Computed values

Compound  Case  Method  Remark  Result
A-La2O3  (Zr_{La} + O_{i}) complex, charge 0, spin 1/2, about Cs symmetry, nucleus: Zr with 5 O at 2.01 to 2.13 Å, part of the defect, 3.33 Å from the atom with the most spin  DD-PBE0 on HSE06 geometries  this charge is never the stable one; the isotropic part lacks core polarization  ⁹¹Zr dipolar hyperfine term T (A∥ = a_iso + 2T) -2.27 MHz
reaction Cu(hfac)2* + H* → Cu(hfac)* + Hhfac* on Cu(111)  Hhfac: hexafluoroacetylacetone (enol), hfac: hexafluoroacetylacetonate  r2SCAN+rVV10//rev-vdW-DF2  the same calculation in rev-vdW-DF2 missed its lab check; a lower path, on which other bonds change too, may exist; a lower minimum lies just before the saddle; only an estimate, as no saddle converged  E_a relative to separately adsorbed reactants 1.09 eV